Calculated properties

| crystal | symmetry | functional | energy of formation [eV per atom] |
|---|---|---|---|
| monoclinic Ga3Al2PSb2As2 | Cm, No. 8 | GGA-PBE | -0.29 |
| SnGe3I8 | R-3m | rVV10 | -0.75 |